ordered CaCuP₀.₅As₀.₅ in #187 by DFT-LDA => formation energy from the elements -0.89 eV atom⁻¹